## fluorinated wurtzite ZnO(10-10), with 11.9 F per nm², surface Zn atom (bonded to 3 O and 2 F; 1.4 Å below the adsorbate-free surface's top heavy atom) beside intact adsorbed aniline, coverage 0.75 per nm²
r2SCAN on r2SCAN+rVV10 geometries results
remark: the surface is metastable, as it has a lower form; a bond of the surface opens
Bader charge of Zn (ground state): 1.40 e
Bader charge of Zn (with the core hole, counting its charge): 1.99 e

## α-Al2O3 (R-3c), La on Al's site next to Zn on Al's site, charge -1, atom: Zn with 6 O at 1.91 to 2.27 Å, part of the defect
r2SCAN meta-GGA results
Bader charge of Zn (ground state): 1.35 e